Calculated properties

r²SCAN run on tetragonal gadolinium palladium nitride Gd₂PdN₂ in I4/mmm finished: energy required to release solid Gd = 3.63 eV/atom
r²SCAN run on orthorhombic gadolinium palladium arsenide GdPdAs in Pnma (remark: the crystal is unstable) finished: energy required to release solid Gd = 2.56 eV/atom
r²SCAN run on Gd2Pd3Pt3 in Im-3m (remark: the crystal is unstable) finished: energy required to release solid Gd = 2.98 eV/atom